Simulation summary

N_O in amorphous In-Ga-Zn-O (In:Ga:Zn = 1:3:2), oxygen site, original nearest neighbors: Ga 1.87 Å, In 2.07 Å, In 2.07 Å; HSE06 (relaxed in HSE06) (remark: a learned potential made the glass; not checked against measurements, and a related check on crystals missed; one site in one model); effective correlation energy U: 1.30 eV